Mg3CdTe4 in P-43m, Zr on Cd's site, an ordered alloy; HSE06; distance from the Zr atom to its nearest neighbour, Te (charge +2): 2.75 Å; displacement of the Zr atom from the lattice site (charge +2): 0.01 Å; distance from the Zr atom to its nearest neighbour, Te (charge 0): 2.87 Å; displacement of the Zr atom from the lattice site (charge 0): 0.00 Å